Calculated properties

| Crystal | Symmetry | Theory | Result |
|---|---|---|---|
| trigonal CsNb6S8 | P-3, #147 | DFT (r2SCAN) | Nb quadrupolar coupling magnitude 30.1 MHz; max. NQR freq. (Nb) 4.87 MHz |
| orthorhombic ScVCo2Sb2 | Pmn2_1, #31 | DFT (r2SCAN) | V quadrupolar coupling magnitude 1.77 MHz; max. NQR freq. (V) 0.379 MHz |
| monoclinic CoAu2InO6 | C2/c, #15 | r2SCAN+U | In quadrupolar coupling magnitude 320 MHz; max. NQR freq. (In) 52.9 MHz |
| tetragonal TiNi2In5 | I4/mmm, #139 | DFT (r2SCAN) | Ni quadrupolar coupling magnitude 1.22 MHz; max. NQR freq. (Ni) 0.612 MHz |
| tetragonal Co2CrGa | P4/mmm, #123 | DFT (r2SCAN) | Cr quadrupolar coupling magnitude 0.285 MHz; max. NQR freq. (Cr) 0.143 MHz; Vzz(Ga) -4.01 ×10²¹ V/m²; EFG asymmetry parameter η at the Ga site 0.00; Ga quadrupolar coupling magnitude 16.6 MHz; max. NQR freq. (Ga) 8.28 MHz |
| tetragonal Cs2PdBr2F4 | I4/mmm, #139 | r2SCAN+rVV10 | Br quadrupolar coupling magnitude 441 MHz; max. NQR freq. (Br) 221 MHz; Vzz(F) 20.5 ×10²¹ V/m²; EFG asymmetry parameter η at the F site 0.07 |
| Sr2ZnAsP | P21/m | r2SCAN+rVV10 | As quadrupolar coupling magnitude 39.0 MHz; max. NQR freq. (As) 21.0 MHz; Vzz(P) -4.40 ×10²¹ V/m²; EFG asymmetry parameter η at the P site 0.86 |
| KMgIrCl6 | P-31c | r2SCAN+rVV10 | Mg quadrupolar coupling magnitude 1.61 MHz; max. NQR freq. (Mg) 0.484 MHz; Vzz(Cl) 17.8 ×10²¹ V/m²; EFG asymmetry parameter η at the Cl site 0.50; Cl quadrupolar coupling magnitude 35.1 MHz; max. NQR freq. (Cl) 18.3 MHz |
| tetragonal La2Ni2Pd5In | P4/mbm, #127 | DFT (r2SCAN) | Ni quadrupolar coupling magnitude 24.4 MHz; max. NQR freq. (Ni) 13.2 MHz; Vzz(In) -5.05 ×10²¹ V/m²; EFG asymmetry parameter η at the In site 0.00; In quadrupolar coupling magnitude 94.3 MHz; max. NQR freq. (In) 15.7 MHz |
| orthorhombic LiCaBO3 (lithium calcium borate) | Pbca, #61 | DFT (r2SCAN) | Ca quadrupolar coupling magnitude 1.23 MHz; max. NQR freq. (Ca) 0.257 MHz; Vzz(B) 2.71 ×10²¹ V/m²; EFG asymmetry parameter η at the B site 0.04; B quadrupolar coupling magnitude 2.66 MHz; max. NQR freq. (B) 1.33 MHz |
| orthorhombic SrPdZn2Al | Imm2, #44 | DFT (r2SCAN) | Pd quadrupolar coupling magnitude 46.6 MHz; max. NQR freq. (Pd) 13.7 MHz; Vzz(Al) 1.12 ×10²¹ V/m²; EFG asymmetry parameter η at the Al site 0.84; Al quadrupolar coupling magnitude 3.95 MHz; max. NQR freq. (Al) 1.07 MHz |
| Mg2IBr3 | P-3m1 | r2SCAN+rVV10 | Br quadrupolar coupling magnitude 34.7 MHz; max. NQR freq. (Br) 18.3 MHz |
| Zr3PdZn2 | P4/mmm | DFT (r2SCAN) | Zn quadrupolar coupling magnitude 1.10 MHz; max. NQR freq. (Zn) 0.321 MHz |
| monoclinic SrCaZn2As3 | C2/m, #12 | DFT (r2SCAN) | Ca quadrupolar coupling magnitude 0.553 MHz; max. NQR freq. (Ca) 0.116 MHz |
| rhombohedral cobalt hexafluorozirconate | R-3, #148 | r2SCAN+U | Zr quadrupolar coupling magnitude 1.10 MHz; max. NQR freq. (Zr) 0.331 MHz; Vzz(F) 6.81 ×10²¹ V/m²; EFG asymmetry parameter η at the F site 0.04 |
| monoclinic Y2VMoSi2C | Cm, #8 | DFT (r2SCAN) | Mo quadrupolar coupling magnitude 5.40 MHz; max. NQR freq. (Mo) 1.56 MHz; Vzz(C) -2.83 ×10²¹ V/m²; EFG asymmetry parameter η at the C site 0.50 |